Simulation summary

compound, space group, system, functional, remark, result, experiment
fluorinated monoclinic HfO2(-111) surface (18.3 F/nm²), -, "surface O atom (bonded to 3 Hf; 3.2 Å below the adsorbate-free surface's top heavy atom) beside reacted InMe3 (split into C2H6In (on F) and CH3 (on Hf)), coverage = 0.76/nm2", HSE06 ΔSCF on r²SCAN+rVV10 geometries, "its lab check passed, but had no case like this; the surface is metastable, as it has a lower form; other products may be lower", oxygen 1s ionisation energy referred to the adsorbate-free surface's vacuum level after calibration against a single measured line 537.65 eV; O 1s core-level shift with respect to the substrate line -0.30 eV, -
Ni6MgSi6, "P6/mmm, #191", r²SCAN geometry, HSE06 + Boltzmann transport with a constant mean free path, the same calculation in r2SCAN missed its lab check; a component's sign depends on the scattering that is assumed; so anisotropic that a polycrystal's value can lie far from the mean, "295 K ordinary Hall coeff. (low field, B along a, − for electrons, + for holes) -1.74 ×10⁻¹⁰ m³/C; ordinary weak-field Hall coefficient at 295 K with the field along the c axis (negative for electron-like carriers) -5.47 ×10⁻¹⁰ m³/C; 295 K ordinary Hall coeff. (low field, avg. over directions, − for electrons, + for holes) -2.98 ×10⁻¹⁰ m³/C", -
layered hexagonal (held flat) Al0.67Sc0.33N with B on 8.33% of the cation sites, -, "clamped to the wurtzite phase's (0001) plane at +3% biaxial strain, one quasi-random Al28Sc16B4N48 cell", LDA, not checked against measurements, lattice parameter a 3.326 angstrom; c-axis lattice parameter 4.362 angstrom, -
amorphous 1:4:1 indium-gallium-zinc oxide, -, "In atom (bonded to 5 O; 2.66 Å from the defect) at interstitial H (charge +1; as a hydroxyl; nearest metals Ga at 2.4 Å, Ga at 2.5 Å, Ga at 2.6 Å, Ga at 2.6 Å and In at 2.7 Å)", r2SCAN, "such values missed their lab check, which had only other elements; a learned potential made the glass", QCC C_Q for In-115 -227 MHz; electric field gradient asymmetry parameter 0.36, -
"Si dangling bond (backed by one Ge, one O and one Si) with As in place of the Si near the interface of HfO2/SiO2 on Si0.75Ge0.25(001) strained to Si", -, "0.6 Å inside Si0.75Ge0.25 from interface 1, the top Si0.75Ge0.25 (001) surface capped by SiO2", r2SCAN, one site in one model; not checked against measurements, passivation reaction energy (negative if exothermic) exchanging atoms with grey As and Si (Fermi level at mid-gap of Si0.75Ge0.25) 0.03 eV, -
isolated Si adatom on C40-phase TaSi2(11-20) with mixed Si/Ta termination, -, "most stable termination, unreconstructed", r2SCAN, not checked against measurements; this ideal face wouldn't be stable in equilibrium, effective formation energy with chemical potentials set by the stoichiometric bulk crystal at 300 °C -0.48 eV, -
gas-phase reaction Hacac → CH3C(OH)CHCO + CH3, -, Hacac: acetylacetone (enol), r²SCAN+rVV10//PBE0-D3(BJ), -, reaction enthalpy at 298 K 350.2 kJ/mol, -
"clean NiSi(010) (Pnma setting, b the shortest axis)", -, "surface Ni atom (bonded to H and 4 Si, and to Si of the adsorbate; 0.1 Å above the adsorbate-free surface's top heavy atom) beside reacted SiH2 (split into SiH (on Ni and Si) and H (on Ni)), coverage = 0.89/nm2", r²SCAN on r²SCAN+rVV10 geometries, "the thin slab distorts; the surface is metastable, as it has a lower form; other products may be lower", Bader charge on Ni in the ground state -0.46 e; atoms-in-molecules (AIM) charge on Ni with the core vacancy present and its charge counted -0.08 e, -
conversion of Ir(CH2CHCH2)3(g) + 9 NH3(g) into elemental Ir(s) + 9 HCN(g) + 33/2 H2(g), -, -, ωB97M(2) with measured sublimation enthalpies, the same calculation in ωB97M-V missed its lab check, reaction enthalpy at 298 K 15.23 eV, -
gallium(III) arsenide, "F-43m, #216", "intrinsic stacking fault (ISF) on (111), short repeat cell", HSE06 on r²SCAN geometries, the same calculation in r2SCAN missed its lab check on alloys, fault energy per unit area 43.8 mJ/m², -
zinc-blende silicon carbide, -, "Ni_Si defect, charge state +2, free-carrier scattering neglected", HSE06 (partly with r²SCAN force constants) + T-matrix and Boltzmann transport, "the same calculation in r2SCAN missed its lab check on dopants that give free carriers; the defect's scattering is probably a little low; may not be converged in the phonon mesh; from a small supercell, whose images affect the defect strongly", "κph (T = 300 K, n_def = 1 × 10¹⁷ cm⁻³) 539 W/m-K; lattice thermal conductivity at 300 K for a defect concentration of 1 × 10¹⁸ cm⁻³ 525 W/m-K; lattice thermal conductivity at 300 K for a defect concentration of 1 × 10¹⁹ cm⁻³ 441 W/m-K; phonon thermal conductivity at 300 K and a defect density of 1 × 10²⁰ cm⁻³ 254 W/m-K; lattice part of the thermal conductivity at 300 K with 1 × 10²¹ defects per cm³ 108 W/m-K", -
SiCl2N(CH3)2(a) → SiClN(CH3)2(a) + Cl(a) on the (110) face of CsCl-prototype RuSi terminated by both Ru and Si, -, -, rev-vdW-DF2, this method missed its lab check, energy barrier for the surface reaction from the adsorbed initial state 0.54 eV, -
RhCl(CO)2 + SiH2Cl2 → RhH(CO)2 + SiHCl3 (gas-phase ligand exchange), -, -, ωB97X-D3(BJ), -, "bond length r(Rh–Cl) (reactant 1, reacting bond) 2.24 angstrom; Mayer bond order of the reacting Rh-Cl bond in the first reactant 0.84; first reactant's Hirshfeld charge on rhodium 0.27 e; second reactant's reacting Si–H bond length 1.47 angstrom; Mayer bond index for the Si-H bond that reacts in the second reactant 0.94; q_Hirshfeld(Si) in reactant 2 0.35 e", -
TaHI4(a) + H(a) → TaI4(a) + H2(a) on Al3Ta(110) (Al-terminated), -, -, optB88-vdW//rev-vdW-DF2, this method puts whole depositions too far uphill, ΔE_rxn (species adsorbed separately) 0.01 eV, -
CH3O* → HCHO* + H* on Al/Rh-terminated RhAl(110), -, -, RPBE//rev-vdW-DF2, -, energy barrier for the surface reaction from the adsorbed initial state 1.09 eV, -
gaseous WO2(NEtMe)2, -, name: bis(ethylmethylamido)dioxotungsten, ωB97M-V without VV10//ωB97X-D3(BJ), -, dipole moment 5.05 D, -
W(110) with adsorbed CH3CH2CH2C, -, -, RPBE//rev-vdW-DF2, the same calculation in rev-vdW-DF2 missed its lab check, "formation energy (reference species: CH4(g), H2(g)) 2.76 eV", -
octafluorocyclobutane adsorbed on bare monoclinic ZrO2(-111), -, "coverage 0.75 per nm², intact", r²SCAN+rVV10, -, "adsorption-induced deformation energy of the surface 0.02 eV; distortion energy of the adsorbate, E_dist,ads 0.03 eV; interaction energy (E_int) of the distorted fragments, adsorbate and surface -0.71 eV; non-local van der Waals contribution to the adsorption energy -0.37 eV", -
low-density a-InGaZnO4 model with ρ = 5.24 g·cm⁻³, -, "Zn atom (bonded to 4 O; 2.44 Å from the defect) at interstitial H (charge -1; as a hydroxyl; nearest metals Zn at 2.4 Å, In at 2.6 Å, In at 3.0 Å, Ga at 3.2 Å and Ga at 3.2 Å)", r2SCAN, "not checked against measurements; a learned potential made the glass; metals trap two of the electrons, and in HSE06 such forms are almost never as stable as charge +1; includes a lasting rearrangement of the glass; without the cell's charged background, about 0.2 eV higher per unit of positive charge; with the core hole its sign may differ", "Zn 1s binding energy shift in the initial-state approximation, relative to the Zn mean in the pristine film 0.18 eV; initial-state Zn 1s core-level binding energy shift relative to the same atom in the defect-free structure 0.07 eV", -
SnPdLu, "P-62m, #189", -, r2SCAN, -, lattice parameter a 7.511 angstrom; c-axis lattice parameter 3.830 angstrom, "a = 7.513, c = 3.783 Å (Fe2P type)"
"SiO2(101) (α-cristobalite, 4.9 single silanols/nm²)", -, "reaction O-SiH2(NEt2)* + OH → O-SiH(NEt2)* + H2O (hydrogen abstraction by a radical; following O-H* + SiH2(NEt2)2 → O-SiH2(NEt2)* + HNEt2; the grafted Si is bonded to one O of the surface), in-plane supercell area of 1.63 nm²", HSE06-D3(BJ)//r²SCAN+rVV10, -, "computed E_gap (thin slab, incl. surface states, before reaction) 6.03 eV; E_HOMO (slab, vs. vacuum, before reaction) -6.90 eV; slab LUMO energy relative to vacuum before the reaction step -0.88 eV; computed energy gap of the reacted thin slab including surface states once any gaseous product has left 2.90 eV; ε_HOMO of the product slab relative to the vacuum level after removal of any volatile product -5.31 eV; lowest unoccupied orbital energy of the slab on the vacuum scale after the step, once any gaseous product has left -2.41 eV", -
CrB-type strontium monogermanide, -, "structure optimized with r2SCAN, axes chosen so that b > a > c", HSE06, -, mean Fermi velocity vF 6.32 ×10⁵ m/s, -
gas-phase dissociation Te(NH2)(NEtMe)⁺ → Te(NEtMe) + NH2⁺, -, -, ωB97M-V//ωB97X-D3(BJ), not checked against measurements; the ion is at best metastable, E_diss at 0 K 6.18 eV, -
neutral Cs atom interacting with a neutral La atom in vacuum, -, "lowest-lying state found, measured from the free-atom dissociation limit", scalar-relativistic Hartree-Fock, not checked against measurements, pair interaction energy at an interatomic distance of 1.4 Å 99.16 eV; pair interaction energy at an interatomic distance of 1.5 Å 72.66 eV; pair interaction energy at an interatomic distance of 1.6 Å 53.35 eV; pair interaction energy at an interatomic distance of 1.8 Å 28.87 eV; pair interaction energy at an interatomic distance of 2 Å 15.91 eV; pair interaction energy at an interatomic distance of 2.2 Å 8.759 eV, -